Calculated properties

RuPt4Pd (P4/mmm) was studied in PET-OMat-S (machine-learned potential), where its volume equals 15.2 Å³ per atom. Within LDA, MgAl$_2$Se$_2$S$_2$ (C2) is found to have a volume of 22.3 Å³ per atom. Within PBEsol, BaCaAg2Te2F2 (P4mm) is found to have a volume of 22.0 Å³ per atom. Within PET-OMat-S (machine-learned potential), Fe$_8$Pt (I4/mmm) is found to have a volume of 12.3 Å³ per atom.